First-principles data

With r²SCAN, we obtain for MoN2 in P-6m2 a shear modulus of 218 GPa and a Young's modulus of 541 GPa.
Calculations on V2Mn3As3 in P63/mcm, no. 193 with r2SCAN+rVV10 yield a net magnetization of 1.14 μ_B/atom.
With r²SCAN, we obtain for a neutral V_C center in Hf5Ta3W4C12 in C2/m, no. 12 a total magnetic moment change ΔM upon vacancy formation of 0.00 μ_B.
Calculations on AlCrSbO6 in P42nm, no. 102 with r2SCAN+U yield a mean atomic volume of 9.9 Å³ per atom.
Calculations on KNaGa2O(BO3)2 in P-31c, no. 163 with r²SCAN yield a volumetric mass density of 3.42 g/cc and a cohesive energy E_c of 5.40 eV/atom.
Calculations on KCuIr2S4 in P-3m1, no. 164 with r²SCAN yield an incompressibility of 93 GPa.
Calculations on Rb3NdSb2O6 in P-3m1 with r²SCAN yield a formation energy from the elements of -2.12 eV/atom.
Calculations on KCa14B5N15 in P4/m with r²SCAN (remark: the magnetic order is undecided) yield a maximum local magnetic moment of 0.20 μ_B, a μ_0M_s of 0.02 T, an abs((N_↑ − N_↓)/(N_↑ + N_↓)) at E_F of 75 % and a ferromagnetic stabilization energy relative to the lowest competing magnetic order of 0.0 meV per magnetic atom.
With r²SCAN, we obtain for the (11-20) surface of Mg3Pt in P63/mmc a work function of 3.91 eV.
Calculations on BaSrZrTiN4 in P4mm, no. 99 with r²SCAN yield an incompressibility of 110 GPa.
Calculations on CaMn2P2 in P-3m1, no. 164 with r2SCAN, at 300 K with vibrations yield a mean atomic volume at T = 300 K (r²SCAN, lattice vibrations included) of 19.68 Å³ per atom.
Calculations on the (11-1) Fe2CoAl8 surface in C2/m, no. 12 with r²SCAN yield a surface formation energy of 1.57 J/m^2.
Calculations on Ce2Rh2O7 in Fd-3m, no. 227 with r²SCAN yield a mean atomic volume of 12.3 Å³ per atom.
Calculations on Pr4Cu2Te3 in C2/m, no. 12 with r²SCAN yield a formation energy from the elements of -1.18 eV/atom.
Calculations on the (110) Mn2WSi surface in Fm-3m, no. 225 (without spin polarization) with r²SCAN yield a work function of 4.77 eV.
With r²SCAN, we obtain for ScHfAl in Cmmm, no. 65 (without spin polarization) a calculated electronic band gap of 0.00 eV.